Ag2 In3 Sn1 Zr2 [Fmmm, No. 69]
functional: MS-PBEl
remark: doubtful: it includes the strain energy of another functional's geometry
mixing enthalpy with respect to P4/mmm ZrAgIn₂ and P4/mmm ZrAgSn₂: -16.05 meV atom⁻¹